Experimentally, TiSi2 (Fddd) has a density of 4.13 g/cm³ (pycnometry). According to r2SCAN, TiSi₂ in I4/mmm has a theoretical density of 3.56 g/cm³, a cohesive energy of 5.04 eV/atom and a density of states at the Fermi level of 0.34 per eV per atom.
At the PBE level, V2CH in R-3m shows a theoretical density of 5.63 g/cm³, a cohesive energy of 5.69 eV/atom and a density of states at the Fermi level of 0.55 per eV per atom.
According to r2SCAN, LiLaSnP₂ in P2₁/m has a theoretical density of 4.22 g/cm³, a decomposition energy ΔEd (compound minus competing phases) of 18 meV atom⁻¹ and a cohesive energy of 4.06 eV/atom.
According to r2SCAN, MgNiGe in Cmcm has a theoretical density of 5.94 g/cm³, a decomposition energy ΔEd (compound minus competing phases) of 80 meV atom⁻¹, a cohesive energy of 3.70 eV/atom and a density of states at the Fermi level of 0.29 per eV per atom.
According to r2SCAN, Ca₂Pt₃O₈ in R3̄m has a theoretical density of 7.67 g/cm³, a decomposition energy ΔEd (compound minus competing phases) of -19 meV atom⁻¹ and a cohesive energy of 4.92 eV/atom.
According to r2SCAN, Li2Ba2Ir2O9 in P-3m1 has a theoretical density of 6.74 g/cm³ and a cohesive energy of 4.83 eV/atom.
At the PBE level, ThNiGe in P63mc shows a theoretical density of 9.96 g/cm³, a decomposition energy ΔEd (compound minus competing phases) of -104 meV atom⁻¹, a cohesive energy of 5.71 eV/atom and a density of states at the Fermi level of 0.36 per eV per atom.
According to r2SCAN, Sr₃Lu₂O₂F₈ in C2/m has a theoretical density of 6.07 g/cm³, a decomposition energy ΔEd (compound minus competing phases) of 76 meV atom⁻¹ and a cohesive energy of 5.91 eV/atom.
At the PBE level, Ca₂Pt₉Be₄B₂ in P6/mmm shows a theoretical density of 11.93 g/cm³, a decomposition energy ΔEd (compound minus competing phases) of 77 meV atom⁻¹, a cohesive energy of 5.44 eV/atom and a density of states at the Fermi level of 0.27 per eV per atom.
At the r2SCAN level, wolframite InTaO₄ in P2/c shows a theoretical density of 8.23 g/cm³, a decomposition energy ΔEd (compound minus competing phases) of -58 meV atom⁻¹ and a cohesive energy of 6.25 eV/atom.
According to r2SCAN, Cs2Ag2F9 in C2/m has a theoretical density of 4.15 g/cm³, a decomposition energy ΔEd (compound minus competing phases) of 66 meV atom⁻¹ and a cohesive energy of 2.90 eV/atom.
At the rev-vdW-DF2 level, LuOCl in Pmmn shows a theoretical density of 5.99 g/cm³ and a decomposition energy ΔEd (compound minus competing phases) of 60 meV atom⁻¹.
According to r²SCAN+rVV10, SrMgSnS4 in Ama2 has a theoretical density of 3.37 g/cm³, a decomposition energy ΔEd (compound minus competing phases) of 34 meV atom⁻¹ and a cohesive energy of 4.20 eV/atom.
At the r²SCAN+rVV10 level, Na₂Sc₂Sb₂O in I4/mmm shows a theoretical density of 4.62 g/cm³, a decomposition energy ΔEd (compound minus competing phases) of 197 meV atom⁻¹, a cohesive energy of 4.11 eV/atom and a density of states at the Fermi level of 0.05 per eV per atom.
According to r²SCAN+U, BaEr2CoO5 in Immm has a theoretical density of 8.35 g/cm³ and a decomposition energy ΔEd (compound minus competing phases) of 17 meV atom⁻¹.
At the r2SCAN level, AcIr₂P₂ in P4/nmm shows a theoretical density of 12.54 g/cm³, a cohesive energy of 5.93 eV/atom and a density of states at the Fermi level of 0.40 per eV per atom.
According to r²SCAN+U, Mo₃O₆(PO₄)₂ in C2 has a theoretical density of 3.46 g/cm³ and a decomposition energy ΔEd (compound minus competing phases) of 42 meV atom⁻¹.
At the r²SCAN+U level, Cs₃NiGeO₅ in Cm shows a theoretical density of 4.00 g/cm³ and a decomposition energy ΔEd (compound minus competing phases) of 91 meV atom⁻¹.
In the lab, Li2CrO4 (phenacite structure, R-3) shows a density of 2.426 g/cm³. At the PBEsol level, Li2CrO4 in I-42d shows a theoretical density of 2.66 g/cm³.
At the r2SCAN level, MoSeI in F4̄3m shows a theoretical density of 6.70 g/cm³, a decomposition energy ΔEd (compound minus competing phases) of 19 meV atom⁻¹ and a cohesive energy of 3.73 eV/atom.
Measurements on Cu2ZnGeSe4 (stannite, I-42m) find a density of 5.48 g/cm³ (pycnometry). At the r2SCAN level, Cu₂ZnGeSe₄ in P4̄2c shows a theoretical density of 5.54 g/cm³, a decomposition energy ΔEd (compound minus competing phases) of 17 meV atom⁻¹ and a cohesive energy of 3.33 eV/atom.
At the PBE level, CsCr₅Te₂S₆ in C2/m shows a theoretical density of 4.72 g/cm³, a decomposition energy ΔEd (compound minus competing phases) of 4 meV atom⁻¹ and a cohesive energy of 3.88 eV/atom.
According to r2SCAN, RbSrBi in R3̄m has a theoretical density of 4.37 g/cm³ and a cohesive energy of 2.45 eV/atom.
According to PBE, Ce2TiB5 in Pmma has a theoretical density of 6.53 g/cm³, a decomposition energy ΔEd (compound minus competing phases) of 62 meV atom⁻¹, a cohesive energy of 6.29 eV/atom and a density of states at the Fermi level of 0.55 per eV per atom.
At the r2SCAN level, CuCl₄ in P2₁/c shows a theoretical density of 2.73 g/cm³, a decomposition energy ΔEd (compound minus competing phases) of 42 meV atom⁻¹ and a cohesive energy of 2.27 eV/atom.
As measured, Ho2S3 (monoclinic, P21/m) has a density of 5.92 g/cm³. At the r2SCAN level, Ho₂S₃ in R3̄ shows a theoretical density of 5.47 g/cm³ and a decomposition energy ΔEd (compound minus competing phases) of 26 meV atom⁻¹.
In experiments on Ge (Fd-3m), the cohesive energy is 372 kJ/mol (bulk heat of sublimation). In experiments on Ge (diamond, Fd-3m), the density is 5.32 g/cm³ (298 K). At the r2SCAN level, 4H-Ge in P63/mmc shows a theoretical density of 5.29 g/cm³, a decomposition energy ΔEd (compound minus competing phases) of 8 meV atom⁻¹ and a cohesive energy of 3.87 eV/atom.
At the r²SCAN+rVV10 level, Mn₂RhSe₄ in Imma shows a theoretical density of 5.95 g/cm³, a decomposition energy ΔEd (compound minus competing phases) of 61 meV atom⁻¹, a cohesive energy of 4.06 eV/atom and a density of states at the Fermi level of 0.21 per eV per atom.
When SrSi2 (phase not stated) is measured, the density is 3.35 g/cm³ (cubic). According to r2SCAN, SrSi2 in P63/mmc has a theoretical density of 3.46 g/cm³, a decomposition energy ΔEd (compound minus competing phases) of 46 meV atom⁻¹, a cohesive energy of 4.09 eV/atom and a density of states at the Fermi level of 0.35 per eV per atom.
According to r²SCAN+rVV10, CsInSe₂ in I4/mcm has a theoretical density of 5.15 g/cm³, a decomposition energy ΔEd (compound minus competing phases) of 31 meV atom⁻¹ and a cohesive energy of 3.33 eV/atom.
At the r2SCAN level, NaAlSn₂S₆ in Fdd2 shows a theoretical density of 2.96 g/cm³, a decomposition energy ΔEd (compound minus competing phases) of 39 meV atom⁻¹ and a cohesive energy of 3.70 eV/atom.
At the r2SCAN level, RbMn₂I₅ in C2 shows a theoretical density of 3.92 g/cm³, a decomposition energy ΔEd (compound minus competing phases) of 32 meV atom⁻¹ and a cohesive energy of 2.72 eV/atom.